- Ba3Sr3Pb2SbGe3 (C2): r²SCAN shortest center-to-vertex distance in the Ge coordination polyhedron 2.883 Å, largest Ge–ligand distance in the first coordination shell 2.902 Å